First-principles data

[the study of doping limits (r2SCAN, against HSE06's band edges)] ZrSe2 [No. 227]: EF − EV at the p-type doping limit = 0.28 eV, n-type Fermi-level pinning position below the conduction band edge = -1.23 eV